DFT results

crystal & space group & experiment & theory & result \\
\hline
tetragonal CdVO3 & P4mm & - & PBEsol & stiffness matrix element C33 59.76 GPa; stiffness matrix element C44 3.58 GPa; maximum local spin moment 0.340 μ_B; Poisson's ratio (Hill) 0.394 \\
trigonal CaMg2Bi2 & P-3m1 & - & PBE & stiffness matrix element C33 59.62 GPa; stiffness matrix element C44 23.24 GPa; Poisson's ratio (Hill) 0.238; polycrystalline longitudinal sound velocity 3.447 km s⁻¹; speed of sound (shear waves, polycrystal) 2.020 km s⁻¹; ΘD (elastic) 213.1 K \\
Cd2HgSe3 & P3m1 & - & r2SCAN & stiffness matrix element C33 79.71 GPa; stiffness matrix element C44 12.62 GPa; Poisson's ratio (Hill) 0.369; polycrystalline longitudinal sound velocity 3.356 km s⁻¹; speed of sound (shear waves, polycrystal) 1.530 km s⁻¹; ΘD (elastic) 166.7 K \\
trigonal MgCd3O4 & P3m1 & - & r2SCAN & stiffness matrix element C33 159.8 GPa; stiffness matrix element C44 18.23 GPa \\
In2ScAlO6 & P4/mmm & - & PBEsol & stiffness matrix element C33 261.7 GPa; stiffness matrix element C44 37.20 GPa; Poisson's ratio (Hill) 0.346; polycrystalline longitudinal sound velocity 6.431 km s⁻¹; speed of sound (shear waves, polycrystal) 3.117 km s⁻¹; ΘD (elastic) 464.1 K \\
trigonal Cu2InGaO4 & P-3m1 & - & r2SCAN & stiffness matrix element C33 427.5 GPa; stiffness matrix element C44 24.39 GPa; Poisson's ratio (Hill) 0.361; polycrystalline longitudinal sound velocity 5.812 km s⁻¹; speed of sound (shear waves, polycrystal) 2.712 km s⁻¹; ΘD (elastic) 394.1 K \\
rhombohedral Cd2SSe & R3m & - & PBE+D3(BJ) & stiffness matrix element C33 84.92 GPa; stiffness matrix element C44 12.47 GPa \\
tetragonal Li6O2ClBr & P4/mmm & - & LDA & stiffness matrix element C33 110.5 GPa; stiffness matrix element C44 47.48 GPa; Poisson's ratio (Hill) 0.214; polycrystalline longitudinal sound velocity 6.590 km s⁻¹; speed of sound (shear waves, polycrystal) 3.975 km s⁻¹; ΘD (elastic) 580.2 K \\
WMoN2 & P63/mmc & - & PBEsol & stiffness matrix element C33 812.9 GPa; stiffness matrix element C44 226.4 GPa \\
hexagonal InGaTe2 & P-6m2 & - & PBE+D3(BJ) & stiffness matrix element C33 32.94 GPa; stiffness matrix element C44 10.89 GPa; Poisson's ratio (Hill) 0.248 \\
tetragonal ZrGeSi4N8 & I-4 & - & GFN1-xTB (tight binding) & stiffness matrix element C33 199.2 GPa; stiffness matrix element C44 76.20 GPa; Poisson's ratio (Hill) 0.368; polycrystalline longitudinal sound velocity 7.753 km s⁻¹; speed of sound (shear waves, polycrystal) 3.544 km s⁻¹; ΘD (elastic) 531.2 K \\
kesterite-type copper zinc silicon selenide & - & - & PBEsol & stiffness matrix element C33 98.96 GPa; stiffness matrix element C44 41.92 GPa; Poisson's ratio (Hill) 0.316; polycrystalline longitudinal sound velocity 4.630 km s⁻¹; speed of sound (shear waves, polycrystal) 2.400 km s⁻¹; ΘD (elastic) 291.1 K \\
Fe2P-type barium iodide & - & - & PBE & stiffness matrix element C33 28.35 GPa; stiffness matrix element C44 11.17 GPa \\
In3P2As & P3m1 & - & PBE+D3(BJ) & stiffness matrix element C33 114.9 GPa; stiffness matrix element C44 25.30 GPa; Poisson's ratio (Hill) 0.293; Vickers hardness HV from an empirical formula 4.405 GPa; polycrystalline longitudinal sound velocity 4.479 km s⁻¹; speed of sound (shear waves, polycrystal) 2.422 km s⁻¹ \\
trigonal InGaAl2P4 & P3m1 & - & LDA & stiffness matrix element C33 175.1 GPa; stiffness matrix element C44 34.48 GPa \\
trigonal GeSSe & P3m1 & - & PBE+D3(BJ) & stiffness matrix element C33 33.25 GPa; stiffness matrix element C44 10.89 GPa \\
hexagonal lanthanum oxide & - & - & r2SCAN & stiffness matrix element C33 133.8 GPa; stiffness matrix element C44 63.76 GPa \\
tetragonal SrIn2Si2 & I4/mmm & - & PBE & stiffness matrix element C33 64.91 GPa; stiffness matrix element C44 20.80 GPa; Poisson's ratio (Hill) 0.382; polycrystalline longitudinal sound velocity 3.587 km s⁻¹; speed of sound (shear waves, polycrystal) 1.566 km s⁻¹; ΘD (elastic) 179.6 K \\
tetragonal KSrI3 & P4/mbm & - & PBE & stiffness matrix element C33 36.44 GPa; stiffness matrix element C44 4.18 GPa; Poisson's ratio (Hill) 0.331 \\
1T-SnSe2 & P-3m1 & - & optB88-vdW & stiffness matrix element C33 33.80 GPa; stiffness matrix element C44 9.95 GPa; Poisson's ratio (Hill) 0.276 \\
α-tin monoxide & P4/nmm & - & LDA & stiffness matrix element C33 49.68 GPa; stiffness matrix element C44 33.84 GPa \\
trigonal InAlP2 & P3m1 & - & LDA & stiffness matrix element C33 159.3 GPa; stiffness matrix element C44 31.26 GPa \\
rhombohedral V3S2 & R32 & - & PBE & stiffness matrix element C33 268.0 GPa; stiffness matrix element C44 49.72 GPa; orientationally averaged unscreened plasma frequency 2.386 eV; bare in-plane plasma frequency ωp,ab 2.004 eV; Drude plasma frequency for light polarized along c 3.008 eV; ⟨ρλ⟩ (orientational average) 14.02 10⁻¹⁶ Ω m² \\
aluminum nitride & - & C33 = 390 GPa (wurtzite, 300 K), C44 = 125 GPa, Poisson's ratio = 0.237 (ceramic, sintered, 4-6 um grains, 1-2% voids), Knoop hardness = 1200 kgf/mm² (wurtzite, 300 K), longitudinal speed of sound = 10400 m/s (single crystal, thickness extensional mode), transverse speed of sound = 6333 m/s (wurtzite) & r2SCAN & stiffness matrix element C33 387.8 GPa; stiffness matrix element C44 124.0 GPa; Poisson's ratio (Hill) 0.239; Vickers hardness HV from an empirical formula 20.21 GPa; polycrystalline longitudinal sound velocity 10.92 km s⁻¹; speed of sound (shear waves, polycrystal) 6.390 km s⁻¹ \\